First-principles data

- gas-phase reaction Ti(N(CH3)2)3Cp → Ti(CH3NCH2)(N(CH3)2)Cp + HN(CH3)2: transition-state theory on ωB97M(2)//PBE0-D3(BJ) with Lindemann falloff (remark: the same calculation in ωB97M-V missed its lab check on main-group rates; the saddle lies below the separated products) log10 of the pressure-dependent rate constant in s⁻¹ at 300 °C and 100 Pa of N2 1.2
- gas-phase dissociation AlMeCl2⁺ → AlMeCl⁺ + Cl: ωB97M-V//ωB97X-D3(BJ) (remark: not checked against measurements) fragmentation energy at 0 K 1.76 eV
- (101) surface of α-cristobalite SiO2 with a single-silanol density of 4.9 nm⁻², surface O atom (bonded to Si, and to Hf of the adsorbate; 0.3 Å below the adsorbate-free surface's top heavy atom) beside the adsorbed product of the step O-Hf(NEtMe)3* + N2H4 → O-Hf(NEtMe)2(NHNH2)* + HNEtMe (earlier: Hf(NEtMe)4 binds at O-H and loses NEtMe as HNEtMe), θ = 0.61 nm⁻²: r2SCAN+rVV10 (remark: the product may have lower forms) interatomic distance between bonded O and Si atoms 1.60 angstrom, oxygen–hafnium bond distance to the adsorbate 1.97 angstrom
- beta-carborundum, Fe at the C position, q = +2, spin moment 2 μB, Fe relaxed off-site into an interstitial-vacancy-like configuration, defect density 1e20 cm⁻³, without phonon-carrier scattering: PBEsol (partly with r2SCAN force constants) + T-matrix and Boltzmann transport (remark: the same calculation in r2SCAN missed its lab check on dopants that give free carriers; the defect's scattering is probably a little low; leaves out scattering by the defect's spin or reorientation; may not be converged in the phonon mesh; from a small supercell, whose images affect the defect strongly; rough, as it relaxed to another structure than r2SCAN's; that move may be an artifact of one k-point; rough, as its distortion may be an artifact of one k-point; sensitive to a small gap between the defect's levels) phonon thermal conductivity at 300 K with mean free paths limited to 20 nm by boundary scattering 24.4 W/(m·K), phonon thermal conductivity at 300 K with mean free paths limited to 100 nm by boundary scattering 44.3 W/(m·K), phonon thermal conductivity at 300 K with mean free paths limited to 1000 nm by boundary scattering 65.8 W/(m·K)
- lithium aluminide (No. 227), O interstitial: r2SCAN defect relaxation volume (256-site supercell) 10.1 Å3, shortest defect–Al distance 1.81 angstrom
- wurtzite gallium mononitride, B–N complex (B_Ga–N_i), charge +1, spin 1, about Cs symmetry, nucleus: N with 1 N at 1.27 Å and 2 Ga at 1.96 Å, part of the defect, 1.27 Å from the atom with the most spin: HSE06 principal component of A(¹⁴N) with the smallest absolute value 7.74 MHz, intermediate-magnitude principal value of the ¹⁴N hyperfine tensor -9.68 MHz, principal ¹⁴N hyperfine coupling constant of largest magnitude 36.8 MHz, core-polarization contribution to the ¹⁴N isotropic hyperfine coupling constant -20.6 MHz
- amorphous InGaZnO4 with 6.9 OH/nm², reaction O-H* + O-SiH2(NHtBu)* → (O)2SiH2* + tBuNH2 (later ligand exchange; following O-H* + SiH2(NHtBu)2 → O-SiH2(NHtBu)* + tBuNH2; the grafted Si is bonded to one O of the surface), cell cross-section 1.16 nm² parallel to the surface: r2SCAN+rVV10 (remark: not checked against measurements; may be largely strain; one patch of a glass that a learned potential made) ΔE_r to the adsorbed product state, prior to desorption 0.58 eV
- elementary step SiIOCH3* + * → CH3O* + SiI* on Si-terminated NbSi2(10-12): harmonic transition-state theory on r2SCAN+rVV10//rev-vdW-DF2 (remark: the same calculation in rev-vdW-DF2 missed its lab check on barriers; a pose with a barely broken bond is lower; the barrier may be too low, as DFT didn't follow the whole path) common logarithm of the rate constant of the back reaction in s⁻¹ per site, at 300 °C and unit coverages 4.8
- reaction [SnCl3(OH)(H2O)2] + Cl⁻ + H⁺ ⇌ [SnCl4(H2O)2] + H2O in aqueous solution: r2SCAN-D4/SMD//B3LYP-D4 with 12 explicit outer waters (remark: not checked against measurements, and ωB97M-V/SMD's mean absolute error on binding constants is 1.8 log units) log10 equilibrium constant (25 °C) -1.2
- system of two uncharged V atoms in free space, zero of energy at infinitely separated atoms, lowest electronic state obtained: scalar-relativistic PBE0 (remark: not checked against measurements) interatomic potential energy U(r) at r = 0.5 Å 998.3 eV, interatomic potential energy U(r) at r = 0.6 Å 525.6 eV, interatomic potential energy U(r) at r = 0.7 Å 279.8 eV, interatomic potential energy U(r) at r = 0.8 Å 155.3 eV, interatomic potential energy U(r) at r = 0.9 Å 88.38 eV, interatomic potential energy U(r) at r = 1 Å 50.80 eV
- unpassivated silicon (100) in the p(2×2) tilted-dimer structure, Cl atom (in Cl4Ta; bonded to Ta; one of 3 alike) of reacted TaCl5 (split into Cl4Ta (on Si) and Cl (on Si)), θ = 0.85 nm⁻²: r2SCAN on r2SCAN+rVV10 geometries (remark: other products may be lower) Q_Bader of Cl (ground state) -0.56 e, range (max − min) of Cl 2p3/2 shifts over like atoms in the initial-state approximation 0.19 eV
- aqueous cleavage of the Si-O bond of Si(OH)3-OC2H5 (a cluster model of deposited SiO2) by F⁻, 3 additional explicit water molecules, 1 M etchant, associative mechanism: ωB97M-V/C-PCM//B3LYP-D4 (remark: this method missed its lab check) Gibbs free energy of the reactant complex relative to the separated reactants at 25 °C 6.0 kJ mol⁻¹, Gibbs free energy change at 25 °C from the separated reactants to transition state 1 (Si-F bond-forming step) 37.5 kJ mol⁻¹, ΔG(INT) vs. separated reactants (adduct, 25 °C) 21.8 kJ mol⁻¹, free energy at 25 °C of the transition state TS2 for Si–O cleavage with 2-fold H transfer relative to the reactants at infinite separation 66.4 kJ mol⁻¹, ΔG of the product complex vs. separated reactants (25 °C) 19.6 kJ mol⁻¹
- Cu6 on F-terminated α-Al2O3(0001) (bridging F density 15.3 nm⁻²), unreacted on the surface: PBEsol (remark: the same calculation in r2SCAN+rVV10 missed its lab check) energy of the heaped or upright form less the flat-lying form -0.05 eV
- Sn(NMe2)4 adsorbed on hydroxylated bixbyite Y2O3(111), with 3.1 bridging OH per nm², molecular adsorption, coverage 0.52 nm⁻²: RPBE-D3//r2SCAN+rVV10 (remark: not checked against measurements) E_ad (negative values indicate attraction to the surface) -1.80 eV
- aqueous cleavage of the Si-O bond of Si-OH at a corner of the cube Si8O12, whose other corners bear H (a cluster model of SiO2) by HF, 3 additional explicit water molecules, 1 M etchant, associative mechanism: LC-ωPBE-D3(BJ)/SMD//B3LYP-D4 (remark: this method missed its lab check) Δ‡G at 25 °C (greatest increase from the reactants or any preceding local minimum) 52.1 kJ mol⁻¹, decadic logarithm of the Eyring–Polanyi rate per bond in s⁻¹ at 25 °C with etchant at 1 mol dm⁻³ 3.7
- hydroxylated m-ZrO2(-111), bridging OH coverage 4.5 nm⁻², reaction O-H* + MoO2Cl2 → O-MoOCl2(OH)*, cell footprint 1.33 nm²: r2SCAN+rVV10 Bader charge on the reacting H atom in the transition state 0.63 e, Bader charge on the reacting Mo atom in the transition state 2.63 e
- antipolar orthorhombic (Pbca) ZrO2 with La on 12.5% of the cation sites and Nb on 12.5% of the cation sites, stress-free, one quasi-random Zr24La4Nb4O64 cell: r2SCAN+rVV10 (remark: not checked against measurements; the polar phase is strongly distorted) energy relative to the polar o-phase (Pca2_1) 4.3 meV per formula unit
- chlorinated monoclinic HfO2(-111), with 9.2 Cl per nm², reaction Hf(acac)* + Cl* + Hacac(g) → Hf(acac)2* + HCl(g) at a top Hf atom (originally bonded to 4 O and 3 Cl), 1.31 nm² cell: RPBE//r2SCAN+rVV10 (remark: not checked against measurements; includes the strain of a crowded layer; may include a rearrangement of the surface) ligand uptake energy (negative = exothermic) 1.30 eV
- an isolated pair of neutral C and Ne atoms, lowest electronic state found, spin-unrestricted: scalar-relativistic r2SCAN spin-squared expectation value ⟨S²⟩ at 0.7 Å 2.00, spin-squared expectation value ⟨S²⟩ at 0.8 Å 2.01, spin-squared expectation value ⟨S²⟩ at 0.9 Å 2.01, spin-squared expectation value ⟨S²⟩ at 1 Å 2.01, spin-squared expectation value ⟨S²⟩ at 1.1 Å 2.02, spin-squared expectation value ⟨S²⟩ at 1.2 Å 2.02
- clean TiN(100) surface, tricarbonyl(trimethylenemethane)ruthenium adsorbed on a full inhibitor layer of hexafluoroacetylacetone (enol) (bound by Hhfac → C5HO2F6* + ½ H2; 2.8 per nm²), cell footprint 1.78 nm²: optB88-vdW//r2SCAN+rVV10 (remark: not checked against measurements; its electronic state is in doubt) adsorption energy for molecular (undissociated) adsorption, negative if favourable -0.56 eV
- P21/c HfO2 with 6.25% of the cations replaced by Sc, charge-balanced by O vacancies at 1.56% site concentration, film constrained in plane to the (111) net of the polar phase, biaxially strained by +1%, own lowest-energy orientation, alloy modeled by one Hf30Sc2O63 SQS: LDA (remark: not checked against measurements) mean static relative permittivity at constant strain 18.1, ε_⊥ at constant strain (long axis ≈55°, twofold axis ≈55° to the film normal, normal within the obtuse monoclinic angle) 19.1, direction-averaged optical permittivity 5.13, minimum principal value of the static relative permittivity tensor at fixed strain 15.9, ε_2^S (static, ε_1^S ≤ ε_2^S ≤ ε_3^S, principal values) 18.8, maximum principal static dielectric constant, strain-clamped 19.7
- interstitial O in amorphous In-Ga-Zn oxide (In:Ga:Zn = 1:1:4), at a site where it rests at charge 0 as a peroxide ion, with O bonded to Zn at 2.03 Å, Zn at 2.10 Å, Zn at 2.11 Å, and O bonded to Zn at 1.96 Å, In at 2.26 Å: HISS (remark: a learned potential made the glass; not checked against measurements, and a related check on crystals missed; a single hole may be bound too weakly; one site in one model) (0/-) level's depth below the conduction band minimum 0.67 eV, (-/2-) level's depth below the conduction band minimum 1.59 eV, (0/-) level relative to the valence band maximum 2.60 eV, (-/2-) level relative to the valence band maximum 1.68 eV
- gas-phase dissociative ionization e⁻ + InMe(AsH3) → In(AsH3)⁺ + CH3 + 2 e⁻: CCSD(T)//ωB97X-D3(BJ) (remark: not checked against measurements) thermodynamic energy threshold E_thr at 0 K 7.52 eV
- pristine Mo(110), reaction GaMe3 → GaMe2* + Me* (GaMe3 = trimethylgallium) at a full inhibitor layer of butanethiol (bound by BuSH → C4H9S* + ½ H2; 5.9 per nm²), cell footprint 1.54 nm²: optB88-vdW//r2SCAN+rVV10 (remark: not checked against measurements; the inhibitors move aside, over an unknown barrier) E(adsorbed products) − E(separated reactants) 1.56 eV
- isolated B⁰–Na⁰ atom pair, screened-to-unscreened ratio of the internuclear potential, for the lowest state found: scalar-relativistic r2SCAN (remark: not checked against measurements) screening function at r = 0.6 Å 0.0768, screening function at r = 0.7 Å 0.0529, screening function at r = 0.8 Å 0.0375, screening function at r = 0.9 Å 0.0276, screening function at r = 1 Å 0.0210, screening function at r = 1.1 Å 0.0164
- adsorbed IrO2 on Ir(211): rev-vdW-DF2 ΔE_ZPE,ads 0.05 eV, q_ads (Bader) -0.88 e, ΔΦ upon adsorption (1 adsorbate per 1.09 nm²) 0.07 eV, highest-frequency harmonic mode of the adsorbate 660 cm-1
- the reaction O2* → 2 O* on Ru(0001) precovered with 1.9 (EtCp) per nm², 1.59 nm² cell: RPBE//rev-vdW-DF2 (remark: any barrier to entering the layer is left out; no saddle, as the path falls straight to the products) apparent activation energy along the proposed path, relative to the reactant in the gas phase -1.22 eV
- gaseous TiEt2: PBE0-D3(BJ) relative energy of the broken-symmetry singlet (triplet = 0) 31.9 kJ mol⁻¹
- aqueous conversion of [Ge(C6H4O2)(OH)2(H2O)] (trigonal bipyramidal, singlet, ligand bound by 2 phenolic O) to [Ge(C6H5O2)(OH)3] (tetrahedral, singlet, ligand bound by 1 phenolic O, protonated at phenolic O), balanced by liquid water; ligand, in any protonation state: catecholate: ωB97M-V/SMD//B3LYP-D4 with 12 explicit outer waters and a learned potential's vibrations (remark: not checked against measurements; unsure by about 10 kJ/mol) standard ΔG at 25 °C 17.0 kJ mol⁻¹
- oxygen vacancy in amorphous In–Ga–Zn–O (In:Ga:Zn = 3:1:1), average of 3 O sites with 4 nearest-neighbor In: HSE06 (remark: a learned potential made the glass; probably too shallow; leaves out levels buried in the valence band; some of its traps are shallow in r2SCAN, and may ionise in a larger cell) filled KS defect level referenced to the conduction-band minimum, charge 0 -0.95 eV
- zinc-blende gallium monophosphide (No. 216), F at the P position, uncharged, F shifted off its lattice site, akin to an interstitial next to a vacancy, 1E20 defects per cm³: r2SCAN + T-matrix and Boltzmann transport (remark: this method missed its lab check) relative decrease in lattice thermal conductivity κ_L at 300 K 69 %, defect contribution to the thermal resistivity at 300 K 21 m K/kW
- Cl-for-Si substitution at the Σ5 (310)[001] STGB of fluorite NiSi2, 1 solute atom per 0.92 nm²: RPBE (remark: not checked against measurements; the fracture surfaces are metastable; the cut leaves faces that lie above the crystal's plain ones) Δ(2γ_int) per solute atom in the Rice-Wang model, solute at its most stable site on either fracture surface (negative = embrittling) -2.33 eV